First-principles data

formula, system, functional, remark, result
amorphous In-Ga-O with In:Ga = 3:1, "O atom (of a hydroxyl; neighbours Ga at 1.92 Å (which has 5 O), In at 2.14 Å (6 O), In at 2.25 Å (6 O); H at 1.021 Å; 1.02 Å from the defect) at interstitial H (charge +1; as a hydroxyl; nearest metals Ga at 2.4 Å, In at 2.5 Å, Ga at 2.5 Å, In at 2.5 Å and In at 2.6 Å)", LAK with a full core hole on r2SCAN geometries, such values missed their lab check; a learned potential made the glass; the structure isn't a minimum in HSE06, "ΔE_onset (O K-edge XAS, relative to the same atom without the defect) 2.08 eV; centre-of-gravity shift of the O K-edge absorption spectrum with respect to the same atom in the defect-free cell 1.01 eV"
amorphous indium gallium zinc oxide with an atomic ratio of In:Ga:Zn = 5:1:6, "O atom (neighbours In at 2.12 Å (which has 4 O), In at 2.19 Å (5 O), In at 2.26 Å (4 O), In at 2.46 Å (5 O); 2.33 Å from the defect) at an O vacancy (charge 0; the missing O was bonded to 4 In; nearest metals In at 1.5 Å, In at 2.1 Å, In at 2.2 Å, In at 2.6 Å and Zn at 3.7 Å)", r2SCAN with half a core hole, such values missed their lab check; a learned potential made the glass, "ΔE_onset (O K-edge XAS, relative to the same atom without the defect) -0.26 eV; centre-of-gravity shift of the O K-edge absorption spectrum with respect to the same atom in the defect-free cell -0.06 eV"
amorphous In-Ga oxide (In:Ga = 1:1), O atom (of those within 4 Å) whose 1s level changes most at an O vacancy (charge +2), LAK with a full core hole on r2SCAN geometries, such values missed their lab check; a learned potential made the glass; some sites include a lasting rearrangement of the glass, "ΔE_onset at the O K absorption edge (same atom, with defect minus without), mean over 16 sites -0.19 eV; chemical shift of the O K absorption edge onset relative to the same atom with no defect (bottom of the range over 16 sites) -1.14 eV; ΔE_onset (O K-edge XAS, same atom with defect minus without, max over 16 sites) 0.38 eV; 1σ dispersion of the change in onset position of the oxygen K absorption edge over 16 sites 0.39 eV; O K-edge onset shift relative to the same atom without the defect, averaged over the 4 sites bonded to 2 In and 1 Ga -0.45 eV; O K-edge onset shift relative to the same atom without the defect, averaged over the 6 sites bonded to 1 In and 2 Ga -0.19 eV"
a-InGaZnO4, "O atom (neighbours Ga at 1.90 Å (which has 4 O), Zn at 2.14 Å (4 O), In at 2.18 Å (4 O), Zn at 2.22 Å (4 O); 2.51 Å from the defect) at an O vacancy (charge +2; the missing O was bonded to 1 Ga and 3 Zn; nearest metals Zn at 2.1 Å, Zn at 2.1 Å, Ga at 2.1 Å, Zn at 2.3 Å and Ga at 3.1 Å)", r2SCAN with a full core hole, such values missed their lab check; a learned potential made the glass, "ΔE_onset (O K-edge XAS, relative to the same atom without the defect) 0.15 eV; centre-of-gravity shift of the O K-edge absorption spectrum with respect to the same atom in the defect-free cell -0.41 eV"
a-Ga2O3, "O atom (neighbours Ga at 1.83 Å (which has 4 O), Ga at 1.92 Å (5 O), Ga at 1.99 Å (3 O); 3.23 Å from the defect) at an O vacancy (charge 0; the missing O was bonded to 3 Ga; nearest metals Ga at 1.6 Å, Ga at 1.6 Å, Ga at 3.0 Å, Ga at 3.1 Å and Ga at 3.8 Å)", LAK with a full core hole on r2SCAN geometries, such values missed their lab check; a learned potential made the glass, "ΔE_onset (O K-edge XAS, relative to the same atom without the defect) -0.55 eV; centre-of-gravity shift of the O K-edge absorption spectrum with respect to the same atom in the defect-free cell 0.00 eV"
a-In2O3, "O atom (neighbours In at 2.07 Å (which has 4 O), In at 2.11 Å (5 O), In at 2.16 Å (6 O); 2.58 Å from the defect) at an O vacancy (charge 0; the missing O was bonded to 3 In; nearest metals In at 1.7 Å, In at 2.1 Å, In at 2.3 Å, In at 3.3 Å and In at 4.0 Å)", LAK with a full core hole on r2SCAN geometries, such values missed their lab check; a learned potential made the glass; the structure isn't a minimum in HSE06; it may ionize in a larger cell, "ΔE_onset (O K-edge XAS, relative to the same atom without the defect) -0.13 eV; centre-of-gravity shift of the O K-edge absorption spectrum with respect to the same atom in the defect-free cell -0.18 eV"
amorphous indium gallium zinc oxide with an atomic ratio of In:Ga:Zn = 1:2:1, "O atom (neighbours Ga at 1.83 Å (which has 4 O), Ga at 1.89 Å (4 O), Zn at 1.92 Å (4 O); 2.41 Å from the defect) at an O vacancy (charge 0; the missing O was bonded to 3 Ga; nearest metals Ga at 1.5 Å, Ga at 1.7 Å, Ga at 2.6 Å, Ga at 3.4 Å and Zn at 3.4 Å)", LAK with a full core hole on r2SCAN geometries, such values missed their lab check; a learned potential made the glass, "ΔE_onset (O K-edge XAS, relative to the same atom without the defect) 0.07 eV; centre-of-gravity shift of the O K-edge absorption spectrum with respect to the same atom in the defect-free cell -0.25 eV"
amorphous In-Ga-Zn oxide (In:Ga:Zn = 10:1:1), "O atom (of a hydroxyl; neighbours In at 2.24 Å (which has 6 O), In at 2.28 Å (6 O), In at 2.36 Å (6 O); H at 0.974 Å; 0.97 Å from the defect) at interstitial H (charge +1; as a hydroxyl; nearest metals In at 2.5 Å, In at 2.6 Å, In at 2.7 Å, In at 2.9 Å and In at 3.1 Å)", r2SCAN with half a core hole, such values missed their lab check; a learned potential made the glass; includes a lasting rearrangement of the glass, "ΔE_onset (O K-edge XAS, relative to the same atom without the defect) 2.29 eV; centre-of-gravity shift of the O K-edge absorption spectrum with respect to the same atom in the defect-free cell 1.60 eV"
amorphous indium gallium zinc oxide with an atomic ratio of In:Ga:Zn = 2:1:1, "O atom (of a hydroxyl; neighbours In at 2.17 Å (which has 5 O), In at 2.29 Å (6 O), In at 2.37 Å (6 O); H at 0.986 Å; 0.99 Å from the defect) at interstitial H (charge +1; as a hydroxyl; nearest metals In at 2.5 Å, Ga at 2.7 Å, In at 2.7 Å, In at 2.8 Å and In at 3.1 Å)", r2SCAN with a full core hole, such values missed their lab check; a learned potential made the glass, "ΔE_onset (O K-edge XAS, relative to the same atom without the defect) 1.93 eV; centre-of-gravity shift of the O K-edge absorption spectrum with respect to the same atom in the defect-free cell 0.92 eV"
amorphous In-Zn-O with In:Zn = 1:1, "O atom (of a hydroxyl; neighbours In at 2.15 Å (which has 6 O), In at 2.16 Å (5 O), In at 2.64 Å (6 O); H at 0.970 Å; 0.97 Å from the defect) at interstitial H (charge +1; as a hydroxyl; nearest metals In at 2.5 Å, In at 2.6 Å, In at 2.9 Å, In at 3.2 Å and Zn at 3.2 Å)", r2SCAN with a full core hole, such values missed their lab check; a learned potential made the glass; includes a lasting rearrangement of the glass, "ΔE_onset (O K-edge XAS, relative to the same atom without the defect) 2.18 eV; centre-of-gravity shift of the O K-edge absorption spectrum with respect to the same atom in the defect-free cell 0.93 eV"
amorphous In-Ga-Zn oxide (In:Ga:Zn = 3:1:1), "O atom (neighbours In at 2.09 Å (which has 5 O), In at 2.12 Å (5 O), In at 2.12 Å (5 O); 2.35 Å from the defect) at an O vacancy (charge 0; the missing O was bonded to 3 In and 1 Ga; nearest metals In at 1.7 Å, Ga at 1.7 Å, In at 2.6 Å, In at 2.8 Å and In at 3.5 Å)", r2SCAN with a full core hole, such values missed their lab check; a learned potential made the glass, "ΔE_onset (O K-edge XAS, relative to the same atom without the defect) -0.25 eV; centre-of-gravity shift of the O K-edge absorption spectrum with respect to the same atom in the defect-free cell -0.47 eV"
amorphous indium gallium zinc oxide with an atomic ratio of In:Ga:Zn = 4:1:1, "O atom (neighbours In at 2.10 Å (which has 5 O), In at 2.12 Å (5 O), In at 2.12 Å (5 O), In at 2.52 Å (6 O); 2.74 Å from the defect) at an O vacancy (charge +2; the missing O was bonded to 3 In and 1 Zn; nearest metals In at 2.3 Å, In at 2.4 Å, In at 2.4 Å, Zn at 2.7 Å and Ga at 3.6 Å)", r2SCAN with half a core hole, such values missed their lab check; a learned potential made the glass; includes a lasting rearrangement of the glass, "ΔE_onset (O K-edge XAS, relative to the same atom without the defect) -0.36 eV; centre-of-gravity shift of the O K-edge absorption spectrum with respect to the same atom in the defect-free cell -0.05 eV"